{"formula": "P42/nmc tetragonal ZrO2 containing 6.25% strontium and 12.5% niobium on the metal sites", "case": "zero external stress, random alloy modelled by one Zr26Nb4Sr2O64 SQS", "xc": "HSE06 on r2SCAN+rVV10 geometries", "remark": "not checked against measurements; the tetragonal cell is distorted, and is tetragonal only on average", "calculated Eg (counting any defect levels) [eV]": 4.77}